Simulation summary

Calculations on MnPtNi6 [#25] with r2SCAN yield a net spin moment of 1.06 μ_B/atom. Calculations on ZrSiC2 [#156] with PBE yield a formation energy from the elements of -0.07 eV atom⁻¹. Calculations on YAg2 [#139] (+0.75% shear strain between [110] and [001]) with r2SCAN yield an electronic DOS in a window of about ±0.2 eV centered on the Fermi energy of 0.384 states/eV per atom, an avg. Fermi velocity vF of 6.024 10⁵ m/s, a strain energy Es of 0.111 meV/atom and a shearing stress of 0.230 GPa. Calculations on La3Se4Br [#12] with PBEsol yield a formation energy from the elements of -1.89 eV atom⁻¹. Calculations on SrGa2 [P6/mmm] (+1.6% uniaxial strain along [1-100], other dimensions held) with r2SCAN (remark: without LO-TO splitting) yield an ω_max(Γ) of 217 1/cm. Calculations on Ga2AlPAs2 [#156] (-1.5% biaxial strain in the (11-20) plane) with HSE06@PBE yield a computed smallest valence-to-conduction band gap at the same k-point of 1.946 eV. With MACE-MPA-0 (machine-learned potential), we obtain for Pd3NiGe2Si2 [#6] a formation energy from the elements of -0.45 eV atom⁻¹. With GFN1-xTB (tight binding), we obtain for ordered PbTe0.75Se0.25 [#221] (-2% uniaxial strain along [110]) a V/N of 29.1 Å3/atom. With PET-MAD-S 1.6 (machine-learned potential), we obtain for In4Sb3I3 [#10] (-2.25% biaxial strain in the (001) plane) a V/N of 33.6 Å3/atom. Calculations on In3AsSb2 [#156] with PBEsol yield a computed band gap of 0.00 eV. With rev-vdW-DF2, we obtain for MoReSe4 [#187] a volumetric mass density of 8.170 g/cm3, a mean nearest-neighbor separation of 2.537 angstrom, a lattice constant a of 3.305 angstrom, a c lattice constant of 12.85 angstrom and a ⟨dNN⟩ (Se site, 3-fold coordination) of 2.537 angstrom. With PBEsol, we obtain for Ta2W3VC6 [#8] an electronic DOS in a window of about ±0.4 eV centered on the Fermi energy of 0.534 states/eV per atom.